{"formula": "(benzene)(1,3-cyclohexadiene)ruthenium adsorbed on amorphous SiO2 with 4.1 OH per nm²", "case": "undissociated, 0.69 molecules/nm²", "xc": "rev-vdW-DF2//r2SCAN+rVV10", "remark": "the same calculation in r2SCAN+rVV10 missed its lab check; one small patch, and a learned potential made the glass; the surface is metastable, as it has a lower form", "adsorption energy (negative if bound) [eV]": -0.93}